First-principles data

With PBEsol on HSE06 geometries, we obtain for the Nb-Y pair (Nb_Zr–Y_Zr) in m-O2Zr (charge +1, spin 1/2, about C1 symmetry, nucleus: Zr with 7 O at 2.03 to 2.34 Å, 2.17 Å from the atom with the most spin) (remark: the isotropic part is numerically unsure by about 3 MHz; the isotropic part lacks core polarization) an a_iso(⁹¹Zr) of 6.96 MHz.
Calculations on a substitutional Cr impurity at the Hf site in ordered Hf0.5Zr0.5O2 (space group Pc) (polar orthorhombic phase, Hf and Zr in alternate (001) planes, charge 0, spin 1, about C1 symmetry, nucleus: Zr with 7 O at 2.04 to 2.33 Å, 3.34 Å from the atom with the most spin) with r2SCAN on HSE06 geometries (remark: hardly checked against measurements for such a metal; the isotropic part is numerically unsure by about 3 MHz; the isotropic part lacks core polarization; in a test radical the isotropic part was over 25% off the all-electron value) yield an a_iso(⁹¹Zr) of -4.33 MHz.